Calculated properties

niobium aluminum carbide Nb<sub>3</sub>Al<sub>2</sub>C [P4<sub>1</sub>32, No. 213], neutral Va<sub>C</sub>, C-rich growth conditions by r²SCAN -> formation energy before relaxation 2.07 eV, total magnetic moment change ΔM 0.0 Bohr magnetons
barium titanium sulfide Ba<sub>3</sub>TiS<sub>5</sub> [I4/mcm, No. 140], (110) face, Ba termination above 2 S, from the bulk band edges by r2SCAN+rVV10 -> electron affinity (EA) 2.80 eV
Ti5CN4 [Immm], (010) surface, ending in Ti5CN4 over Ti5CN4 by r²SCAN -> work function 2.97 eV
strontium copper zinc oxide Sr<sub>9</sub>Cu<sub>2</sub>Zn<sub>4</sub>O<sub>14</sub> [C2/m, No. 12], (100) face, O termination above SrO<sub>2</sub>, from the bulk band edges by HSE06 -> ionisation energy 4.51 eV
CdSiN<sub>2</sub>(110) [Pna2<sub>1</sub>, No. 33], CdN termination above Cd, from the bulk band edges by r²SCAN -> electron affinity (EA) 3.03 eV
KNaNdTaO<sub>5</sub> [P4/nmm, No. 129], F<sub>O</sub>, Wyckoff position 8j (0.02, 0.02, 0.67) by r2SCAN with HSE06 band edges (remark: further charges may be stable) -> N<sub>unpaired</sub> (q = +1) 0.00, N<sub>unpaired</sub> (q = 0) 1
SrGeTeO<sub>6</sub>(11-20) [P312, No. 149], 2 O termination above O, from the bulk band edges by r²SCAN -> electron affinity (EA) 4.03 eV
tetragonal lanthanum oxyfluoride, S<sub>F</sub> by r2SCAN with HSE06 band edges -> N<sub>unpaired</sub> (q = +3) 2, N<sub>unpaired</sub> (q = +2) 1, N<sub>unpaired</sub> (q = +1) 0.00, N<sub>unpaired</sub> (q = -1) 0.00
zircon-type ZrSiO<sub>4</sub>, P<sub>Si</sub>–Va<sub>Si</sub> complex by HSE06 (remark: P_Si–v_Si(+1) can rearrange into a lower defect; the host may rearrange around P_Si–v_Si(+1); P_Si–v_Si can rearrange into a lower defect; another spin is within 0.1 eV) -> net spin magnetic moment m<sub>s</sub> at defect charge +1 2 Bohr magnetons
BaGeF6 [R-3m], Pm on Ba's site by HSE06 (remark: 4f levels left out) -> E(1+/1-) - E<sub>VBM</sub> 6.13 eV, E<sub>CBM</sub> - E(1+/1-) 2.44 eV
CaBe<sub>13</sub> intermetallic [Fm-3c, No. 226], (111) face, 3 Be termination above Be and, on the other side, 3 Be termination above Ca by r²SCAN -> average surface formation energy 2.43 J/m^2, mean surface stress (f<sub>xx</sub> + f<sub>yy</sub>)/2 (tension positive) 0.9 N/m
magnesium zinc oxide MgZn<sub>7</sub>O<sub>8</sub> [P3m1, No. 156], (11-20) face, a half layer of Zn<sub>4</sub>O<sub>4</sub> termination above MgZn<sub>3</sub>O<sub>4</sub> by r²SCAN -> calculated surface band gap 1.54 eV
chalcopyrite InGaP<sub>2</sub>, Mn<sub>Ga</sub> by HSE06 -> E(0/1-) - E<sub>VBM</sub> 0.43 eV, E<sub>CBM</sub> - E(0/1-) 1.53 eV
magnesium cadmium telluride MgCdTe<sub>2</sub> [P-4m2, No. 115], neutral Va<sub>Cd</sub>, Cd-rich growth conditions by r2SCAN+rVV10 -> formation enthalpy 3.29 eV
Cu<sub>2</sub>ZnSn<sub>0.875</sub>Ge<sub>0.125</sub>S<sub>4</sub> [I-4, No. 82], randomly mixed alloy by r²SCAN -> alloy formation energy relative to the end members 1.2 meV/atom, regular-solution interaction parameter 0.090 eV per shared site, density ρ 4.58 g/cm³, V/V<sub>Vegard</sub> − 1 0.0 %
CuAuSe4 [P21/m], interstitial H by r2SCAN with HSE06 band edges -> E(1+/0) - E<sub>VBM</sub> 0.47 eV, E<sub>CBM</sub> - E(1+/0) 0.02 eV
strontium manganese nitride Sr<sub>5</sub>Mn<sub>2</sub>N<sub>6</sub> [C2/c, No. 15], (11-1) face, Sr (out of SrN) termination above N (out of SrN) and Sr by r²SCAN -> sphere-integrated magnetic moment of the topmost manganese atoms 1.09 Bohr magnetons
magnesium zinc selenide MgZn<sub>7</sub>Se<sub>8</sub> [F-43m, No. 216], La<sub>Mg</sub>, growth conditions most conducive to defect formation by r2SCAN with HSE06 band edges -> ΔH<sub>f</sub> (E<sub>F</sub> = E<sub>VBM</sub> + E<sub>g</sub>/2) 1.64 eV
Zn3TeSe2 [Cc], Te on Zn's site, site 4a at 0.03 0.41 0.02 by HSE06 -> E(1-/2-) - E<sub>VBM</sub> 1.93 eV, E<sub>CBM</sub> - E(1-/2-) 0.34 eV
Ga<sub>2</sub>GeTe [I-42d, No. 122], B<sub>Ge</sub> by r2SCAN+rVV10 with HSE06 band edges -> E(0/1-) - E<sub>VBM</sub> 0.01 eV, E<sub>CBM</sub> - E(0/1-) 1.12 eV
SnB2O3F2 [P31m], (10-10) surface, ending in half a plane of SnO over BF, from the bulk band edges by r²SCAN -> ionisation energy 6.69 eV
beta-gallium(III) oxide [C2/m, No. 12], Cl<sub>O</sub>, Wyckoff position 4i (0.16, 0, 0.61) by HSE06 (remark: further charges may be stable) -> E(1+/0) - E<sub>VBM</sub> 4.18 eV, E<sub>CBM</sub> - E(1+/0) 0.03 eV
gold indium aluminum telluride Au<sub>2</sub>InAlTe<sub>4</sub> [I-4, No. 82], (102) face, Te termination above Au<sub>2</sub>InAlTe<sub>3</sub>, from the bulk band edges by HSE06 -> ionisation energy 5.21 eV
monoclinic hafnia [P2<sub>1</sub>/c, No. 14], Sn<sub>Hf</sub>–Ta<sub>Hf</sub> complex by PBE0 -> E(1+/1-) - E<sub>VBM</sub> 4.68 eV